Relaxed structures from a DFT study of Ge on Ga's site at the perfect screw dislocation in GaAs (F-43m)

They can include metastable forms and reference structures, such as a clean host or a free molecule. Learned potentials proposed many of the starting structures, and made any amorphous part.

The defect in the dipole's cell (As288Ga287Ge, charge -1), relaxed in r2SCAN:
576
Lattice="21.2493 -19.6576 2.0034 20.655 19.6576 -2.0062 0 0 16.0337" pbc="T T T"
Ga 30.109 10.229 -0.965
As 13.843 9.352 -0.761
As 27.779 9.457 -0.752
Ga 13.84 6.898 -0.685
As 25.471 6.177 -0.559
Ga 16.158 10.182 -0.601
Ga 23.127 10.261 -0.566
As 16.158 12.635 -0.567
Ga 25.431 13.562 -0.591
As 18.513 6.123 -0.509
Ga 20.823 6.965 -0.489
As 20.814 9.42 -0.531
As 23.117 12.718 -0.505
Ga 18.464 13.477 -0.473
Ga 18.542 3.671 -0.365
As 18.442 15.931 -0.327
Ga 20.739 16.787 -0.293
Ga 40.715 0.4 0.026
As 20.656 19.236 -0.028
Ga 33.747 0.293 0.059
Ga 5.786 0.487 0.114
As 25.718 -3.641 0.374
Ga 14.123 -2.955 0.38
As 5.687 2.926 0.385
Ga 28.047 -2.814 0.456
Ga 35.985 3.618 0.46
Ge 30.036 0.544 0.559
Ga 8.002 3.702 0.618
As 11.854 -3.882 0.694
As 33.695 2.747 0.676
As 8.01 6.168 0.728
As 30.416 -6.922 0.816
Ga 11.812 -6.298 0.776
Ga 31.291 6.949 0.917
As 10.339 9.408 0.969
As 31.292 9.411 0.991
As 9.461 -6.971 1.124
Ga 10.331 6.948 1.054
Ga 32.726 -6.115 1.18
As 32.711 -3.638 1.232
As 28.937 6.271 1.236
Ga 12.671 10.18 1.198
As 12.728 2.785 1.326
Ga 26.616 10.284 1.291
Ga 28.93 3.854 1.35
As 15.021 6.088 1.363
As 17.329 9.376 1.419
As 24.298 9.455 1.422
As 26.617 12.746 1.364
Ga 14.991 13.444 1.429
Ga 7.042 -2.765 1.53
Ga 15.033 3.633 1.513
As 21.992 6.156 1.524
Ga 17.335 6.922 1.472
Ga 24.304 6.998 1.45
Ga 19.641 10.216 1.474
As 19.632 12.67 1.524
Ga 21.939 13.515 1.523
As 4.741 -3.636 1.586
Ga 35.04 -2.928 1.591
As 26.653 2.913 1.599
As 10.713 -0.566 1.66
As 19.71 2.85 1.676
Ga 22.013 3.7 1.662
As 21.905 15.968 1.681
Ga 12.947 0.371 1.915
Ga 26.607 0.445 1.901
As 17.501 -0.453 2.017
As 34.976 -0.488 2.004
As 24.341 -0.396 1.977
Ga 2.278 0.44 2.007
Ga 19.794 0.403 1.958
Ga 37.266 0.376 2.043
As 6.958 -0.33 2.096
As 20.002 -16.807 2.3
Ga 22.304 -15.952 2.311
As 22.202 -3.689 2.28
Ga 17.572 -2.904 2.268
Ga 24.507 -2.837 2.313
As 22.283 -13.497 2.447
As 19.926 -6.985 2.439
Ga 22.237 -6.142 2.438
As 15.271 -3.752 2.401
As 37.184 2.819 2.408
Ga 4.531 3.733 2.408
Ga 17.628 -12.739 2.5
Ga 24.595 -12.658 2.516
As 17.623 -10.281 2.548
As 24.596 -10.199 2.543
Ga 19.936 -9.441 2.492
Ga 15.281 -6.206 2.539
As 15.316 -13.576 2.608
As 26.917 -6.896 2.594
As 29.276 -3.615 2.597
Ga 10.613 -2.912 2.613
Ga 26.91 -9.352 2.671
As 9.175 3.015 2.719
Ga 12.966 -9.479 2.765
As 12.97 -7.028 2.776
Ga 29.251 -6.087 2.765
Ga 32.503 3.666 2.769
As 32.478 6.125 2.861
Ga 30.114 10.252 3.047
Ga 9.075 0.611 3.067
Ga 29.936 0.7 3.12
As 11.525 6.109 3.128
As 33.927 -7.028 3.179
Ga 8.29 -6.098 3.192
Ga 11.524 3.643 3.224
As 13.842 9.365 3.248
Ga 31.592 -2.902 3.296
As 30.135 3.095 3.316
Ga 13.847 6.911 3.325
Ga 27.77 7.038 3.284
As 27.779 9.487 3.275
As 8.316 -3.626 3.365
Ga 16.159 10.183 3.408
Ga 23.124 10.254 3.444
As 16.157 12.636 3.444
Ga 25.428 13.552 3.411
As 18.506 6.112 3.501
As 25.462 6.195 3.453
Ga 20.818 6.957 3.52
As 20.811 9.412 3.479
As 23.116 12.71 3.502
Ga 18.465 13.478 3.537
As 36.236 -3.764 3.57
As 16.218 2.812 3.581
Ga 18.53 3.657 3.646
Ga 25.474 3.739 3.581
Ga 38.531 -2.909 3.701
Ga 3.547 -2.831 3.651
As 23.173 2.891 3.689
As 18.441 15.932 3.686
Ga 20.737 16.789 3.721
As 27.846 -0.337 3.917
As 38.484 -0.459 3.98
As 3.387 -0.392 3.993
As 20.947 -0.425 3.987
Ga 16.265 0.373 3.962
Ga 23.22 0.442 3.956
Ga 40.765 0.4 4.022
As 20.653 19.237 4.009
As 13.937 -0.481 4.067
Ga 5.653 0.442 4.077
Ga 33.917 0.375 4.09
As 23.478 -16.769 4.291
Ga 18.833 -15.996 4.342
As 18.736 -3.726 4.288
Ga 21.036 -2.873 4.254
As 31.673 -0.565 4.298
Ga 18.763 -6.18 4.437
As 25.694 -3.636 4.381
Ga 14.08 -2.925 4.388
Ga 28.005 -2.782 4.448
As 5.708 2.909 4.396
As 18.805 -13.539 4.483
As 25.761 -13.471 4.526
Ga 21.115 -12.695 4.461
As 21.107 -10.238 4.498
Ga 23.422 -9.397 4.531
As 16.454 -7.019 4.53
As 23.413 -6.94 4.468
Ga 35.993 3.632 4.475
Ga 16.46 -9.473 4.569
Ga 25.729 -6.095 4.554
Ga 14.15 -12.754 4.656
Ga 28.075 -12.649 4.694
As 14.148 -10.303 4.722
As 28.079 -10.198 4.697
As 11.746 -3.66 4.679
As 33.687 2.791 4.67
Ga 7.996 3.835 4.678
As 30.417 -6.965 4.833
Ga 11.761 -6.145 4.777
As 7.987 6.256 4.752
Ga 30.407 -9.419 4.923
Ga 31.281 6.954 4.928
As 10.342 9.409 4.981
As 31.288 9.413 4.998
As 9.453 -6.941 5.141
Ga 10.334 6.956 5.061
Ga 32.771 -6.289 5.174
As 32.812 -3.87 5.226
Ga 12.676 10.166 5.228
As 28.944 6.219 5.253
Ga 26.602 10.299 5.309
As 12.721 2.737 5.367
Ga 28.929 3.772 5.376
As 15.014 6.075 5.376
As 17.327 9.372 5.429
As 24.292 9.454 5.436
As 26.601 12.749 5.382
Ga 14.991 13.439 5.443
Ga 7.061 -2.807 5.506
Ga 15.03 3.611 5.535
As 21.986 6.158 5.536
Ga 17.331 6.914 5.483
Ga 24.296 6.998 5.466
Ga 19.641 10.215 5.484
As 19.635 12.671 5.533
Ga 21.945 13.518 5.532
As 4.748 -3.652 5.588
Ga 35.083 -2.96 5.585
As 26.63 2.933 5.595
Ga 9.039 0.559 5.675
As 19.707 2.851 5.685
Ga 22.009 3.704 5.674
As 21.915 15.974 5.688
Ga 19.776 0.401 5.942
Ga 26.672 0.486 5.877
As 17.495 -0.46 5.968
As 35.13 -0.514 5.97
As 6.831 -0.386 6.029
As 24.386 -0.381 5.98
Ga 37.375 0.368 6.036
Ga 12.853 0.331 6.132
Ga 2.286 0.438 6.059
As 20.013 -16.809 6.309
Ga 22.311 -15.959 6.319
As 22.202 -3.684 6.294
Ga 17.562 -2.908 6.266
Ga 24.504 -2.825 6.329
As 15.263 -3.759 6.384
As 37.195 2.805 6.409
Ga 4.529 3.73 6.392
As 22.288 -13.504 6.455
Ga 17.631 -12.734 6.512
Ga 24.597 -12.662 6.526
Ga 19.937 -9.438 6.504
As 19.926 -6.982 6.453
Ga 15.279 -6.212 6.536
Ga 22.238 -6.139 6.451
As 15.318 -13.566 6.625
As 17.624 -10.276 6.561
As 24.589 -10.208 6.55
As 26.9 -6.929 6.596
As 29.222 -3.659 6.569
Ga 12.963 -9.477 6.742
Ga 26.908 -9.385 6.673
As 12.961 -7.022 6.725
As 9.17 2.873 6.653
Ga 29.225 -6.117 6.764
Ga 10.612 -3.013 6.827
Ga 32.435 3.642 6.799
As 31.626 -0.582 6.881
As 32.459 6.109 6.866
Ga 31.568 -3.018 7.108
As 10.697 -0.587 7.084
As 11.508 6.107 7.134
Ga 30.108 10.24 7.059
As 33.932 -7.051 7.227
Ga 8.27 -6.104 7.215
Ga 11.48 3.645 7.202
As 30.104 2.921 7.31
Ga 13.84 6.897 7.338
Ga 27.764 7.042 7.274
As 13.841 9.35 7.267
As 27.773 9.484 7.276
As 8.274 -3.646 7.406
Ga 16.157 10.18 7.418
Ga 25.432 13.56 7.434
As 18.514 6.123 7.514
As 25.462 6.189 7.462
Ga 20.824 6.964 7.534
As 20.814 9.42 7.492
Ga 23.127 10.263 7.456
As 16.154 12.633 7.456
As 23.118 12.719 7.517
Ga 18.462 13.476 7.546
As 36.233 -3.769 7.593
As 16.243 2.817 7.601
Ga 25.48 3.734 7.61
Ga 38.526 -2.914 7.715
Ga 3.562 -2.825 7.656
As 23.173 2.89 7.697
Ga 18.543 3.671 7.659
As 18.439 15.928 7.697
Ga 20.735 16.784 7.728
As 27.736 -0.404 7.925
Ga 33.786 0.306 7.895
Ga 23.209 0.438 7.947
As 38.458 -0.469 8.028
As 3.487 -0.382 8.016
As 20.919 -0.42 7.991
Ga 16.431 0.381 7.971
Ga 40.732 0.397 8.049
As 20.651 19.232 8.003
As 14.189 -0.502 8.058
Ga 5.789 0.485 8.135
Ga 29.926 0.6 8.184
As 23.474 -16.768 8.308
As 18.722 -3.721 8.296
Ga 21.024 -2.87 8.262
Ga 18.836 -15.995 8.35
Ga 18.752 -6.177 8.447
As 25.686 -3.661 8.383
Ga 14.125 -2.952 8.4
As 5.688 2.925 8.405
As 18.807 -13.541 8.49
As 25.763 -13.472 8.54
Ga 21.116 -12.699 8.468
As 21.106 -10.244 8.507
Ga 23.419 -9.404 8.54
As 16.441 -7.015 8.54
As 23.407 -6.951 8.477
Ga 28.001 -2.826 8.469
Ga 35.965 3.595 8.467
Ga 16.448 -9.473 8.58
Ga 25.721 -6.113 8.56
As 33.657 2.724 8.644
Ga 8.003 3.702 8.637
Ga 14.131 -12.748 8.667
Ga 28.07 -12.631 8.739
As 14.126 -10.283 8.729
As 28.075 -10.185 8.723
As 11.856 -3.878 8.712
As 8.009 6.168 8.747
As 30.404 -6.959 8.835
Ga 11.814 -6.294 8.795
Ga 30.408 -9.414 8.934
Ga 31.289 6.952 8.94
As 10.336 9.41 8.992
As 31.293 9.412 9.01
As 9.462 -6.962 9.144
Ga 10.33 6.95 9.075
Ga 32.73 -6.196 9.166
As 32.742 -3.749 9.182
As 28.941 6.257 9.244
Ga 12.664 10.196 9.224
As 12.727 2.788 9.346
Ga 28.956 3.834 9.328
Ga 26.618 10.282 9.327
As 15.019 6.094 9.388
As 17.326 9.38 9.441
As 24.298 9.457 9.446
As 26.619 12.744 9.392
Ga 14.974 13.459 9.442
Ga 15.032 3.637 9.536
As 21.994 6.155 9.548
Ga 17.334 6.925 9.492
Ga 24.306 7.001 9.476
Ga 19.638 10.219 9.494
As 19.627 12.673 9.545
Ga 21.935 13.516 9.544
As 4.742 -3.638 9.609
Ga 35.039 -2.933 9.578
Ga 7.042 -2.766 9.55
As 26.666 2.902 9.591
As 10.713 -0.564 9.679
As 19.715 2.85 9.7
Ga 22.019 3.699 9.689
As 21.9 15.968 9.703
As 34.889 -0.502 9.946
Ga 12.947 0.373 9.935
Ga 26.613 0.429 9.909
As 17.506 -0.453 10.043
As 24.339 -0.398 9.99
Ga 2.274 0.438 10.031
Ga 19.8 0.403 9.993
Ga 37.201 0.352 10.026
As 6.959 -0.33 10.117
As 20.003 -16.811 10.323
Ga 22.304 -15.955 10.332
As 22.199 -3.692 10.297
Ga 17.574 -2.904 10.291
Ga 24.504 -2.838 10.333
As 15.272 -3.752 10.421
As 37.152 2.797 10.422
Ga 4.531 3.734 10.427
As 22.28 -13.501 10.466
Ga 17.619 -12.75 10.517
Ga 24.591 -12.663 10.535
Ga 19.931 -9.447 10.51
As 19.923 -6.99 10.457
Ga 22.233 -6.145 10.457
As 15.305 -13.592 10.62
As 17.618 -10.289 10.565
As 24.589 -10.207 10.56
As 26.904 -6.913 10.606
Ga 15.282 -6.206 10.559
As 29.262 -3.644 10.563
Ga 10.614 -2.911 10.632
Ga 26.902 -9.362 10.687
Ga 30.129 0.574 10.682
As 9.176 3.017 10.738
Ga 12.968 -9.478 10.786
As 12.971 -7.027 10.795
Ga 29.231 -6.094 10.772
Ga 32.472 3.627 10.791
As 32.477 6.095 10.869
Ga 31.597 -2.869 11.13
Ga 9.076 0.613 11.086
As 11.523 6.115 11.148
Ga 30.115 10.241 11.069
As 33.908 -7.011 11.214
Ga 8.291 -6.098 11.214
Ga 11.524 3.648 11.244
As 30.138 2.956 11.252
Ga 13.842 6.926 11.347
Ga 27.794 6.992 11.314
As 13.832 9.386 11.276
As 27.789 9.454 11.301
As 8.317 -3.626 11.385
Ga 16.153 10.197 11.426
Ga 25.427 13.552 11.432
As 18.506 6.113 11.52
As 25.473 6.184 11.471
Ga 20.818 6.958 11.539
As 20.81 9.413 11.497
Ga 23.123 10.254 11.464
As 16.143 12.651 11.461
As 23.114 12.71 11.521
As 36.207 -3.749 11.588
As 16.219 2.811 11.6
Ga 25.502 3.728 11.581
Ga 18.453 13.488 11.554
Ga 38.505 -2.906 11.715
Ga 3.543 -2.831 11.671
As 23.196 2.885 11.709
Ga 18.532 3.657 11.666
As 18.422 15.942 11.704
Ga 20.721 16.792 11.738
As 27.976 -0.31 11.84
As 38.421 -0.458 11.989
As 3.385 -0.392 12.014
As 20.978 -0.423 12.018
Ga 16.265 0.372 11.983
Ga 23.264 0.434 11.99
Ga 40.717 0.396 12.035
As 20.631 19.24 12.017
As 31.533 -0.694 12.098
As 13.937 -0.482 12.086
Ga 33.742 0.258 12.074
Ga 5.652 0.443 12.096
As 23.477 -16.77 12.312
As 18.743 -3.727 12.308
Ga 21.045 -2.873 12.276
Ga 18.806 -16.008 12.358
As 25.722 -3.629 12.385
Ga 14.08 -2.927 12.407
Ga 28.037 -2.739 12.418
As 5.709 2.912 12.414
As 18.794 -13.549 12.5
As 25.762 -13.469 12.545
Ga 21.106 -12.7 12.479
As 21.104 -10.242 12.516
Ga 23.42 -9.396 12.548
As 16.455 -7.024 12.548
As 23.417 -6.938 12.485
Ga 18.764 -6.182 12.456
Ga 35.943 3.596 12.495
Ga 16.457 -9.48 12.587
Ga 25.734 -6.086 12.566
Ga 14.143 -12.77 12.673
Ga 28.076 -12.643 12.713
As 14.146 -10.315 12.738
As 28.08 -10.19 12.714
As 11.746 -3.663 12.698
As 33.646 2.717 12.68
Ga 7.997 3.841 12.696
As 30.417 -6.94 12.845
Ga 11.761 -6.149 12.796
As 7.989 6.263 12.769
Ga 30.405 -9.394 12.94
Ga 31.289 6.918 12.943
As 10.34 9.428 12.997
As 31.289 9.386 13.015
Ga 10.334 6.97 13.079
As 9.453 -6.95 13.161
Ga 32.756 -6.2 13.205
As 32.754 -3.78 13.221
As 28.978 6.113 13.272
Ga 12.665 10.21 13.253
Ga 26.607 10.287 13.322
As 12.72 2.737 13.382
Ga 28.987 3.62 13.379
As 15.013 6.076 13.389
As 17.325 9.377 13.442
As 26.602 12.74 13.397
Ga 7.06 -2.807 13.523
Ga 15.028 3.612 13.549
Ga 17.329 6.919 13.497
Ga 24.302 6.989 13.48
As 24.295 9.447 13.451
Ga 19.638 10.219 13.499
As 19.631 12.675 13.545
Ga 14.98 13.46 13.465
Ga 21.941 13.521 13.547
As 4.747 -3.652 13.607
Ga 35.034 -2.933 13.606
As 26.652 2.916 13.608
As 21.989 6.155 13.551
Ga 9.039 0.56 13.692
As 19.715 2.849 13.701
Ga 22.02 3.701 13.685
As 21.912 15.977 13.7
Ga 26.812 0.478 13.833
As 17.502 -0.462 13.984
As 35.018 -0.498 14.016
As 6.832 -0.386 14.046
As 24.488 -0.379 14.008
Ga 19.786 0.399 13.959
Ga 12.849 0.331 14.148
Ga 37.28 0.35 14.052
Ga 2.27 0.441 14.071
As 19.995 -16.811 14.324
Ga 22.298 -15.961 14.333
As 22.225 -3.679 14.312
Ga 17.564 -2.911 14.283
Ga 24.537 -2.825 14.337
As 15.264 -3.763 14.401
As 37.174 2.798 14.426
Ga 4.528 3.734 14.407
As 22.285 -13.503 14.471
Ga 17.616 -12.747 14.53
Ga 24.597 -12.656 14.542
Ga 19.934 -9.441 14.522
As 19.931 -6.983 14.471
Ga 22.245 -6.136 14.467
As 15.303 -13.592 14.642
As 17.62 -10.286 14.579
As 24.595 -10.2 14.567
As 26.918 -6.905 14.61
Ga 15.277 -6.218 14.553
As 29.258 -3.597 14.571
Ga 26.915 -9.365 14.689
As 12.96 -7.033 14.742
As 9.17 2.875 14.669
Ga 12.96 -9.49 14.759
Ga 29.24 -6.058 14.773
Ga 10.61 -3.014 14.844
Ga 32.454 3.574 14.835
As 32.451 6.062 14.89
Ga 31.58 -2.816 15.141
As 10.694 -0.589 15.1
As 31.649 -0.37 15.096
As 11.509 6.108 15.147
Ga 8.269 -6.108 15.231
Ga 11.48 3.646 15.217
As 33.911 -6.996 15.259
Ga 27.781 7.006 15.268
As 8.273 -3.65 15.422
As 30.112 2.839 15.459
As 36.21 -3.75 15.612
As 16.243 2.815 15.611
Ga 25.492 3.721 15.622
Ga 38.505 -2.905 15.739
Ga 3.559 -2.822 15.67
As 23.183 2.886 15.711
Ga 23.245 0.434 15.947
As 38.433 -0.458 16.034
As 3.483 -0.378 16.024
As 20.944 -0.42 16
As 27.841 -0.371 16.005
Ga 16.427 0.379 15.981
As 14.186 -0.505 16.07
As 23.471 -16.765 16.321
As 18.728 -3.721 16.311
Ga 21.033 -2.869 16.273
Ga 18.816 -16 16.365
As 18.803 -13.543 16.506
Ga 21.113 -12.698 16.483
As 21.111 -10.241 16.523
As 23.421 -6.94 16.495
Ga 18.753 -6.178 16.462
As 25.765 -13.467 16.555
Ga 16.443 -9.479 16.595
Ga 23.424 -9.397 16.556
As 16.44 -7.019 16.556
Ga 25.738 -6.098 16.575
Ga 14.121 -12.769 16.685
As 14.121 -10.298 16.746
As 28.081 -10.17 16.739
Ga 28.073 -12.62 16.755
Ga 30.414 -9.387 16.95
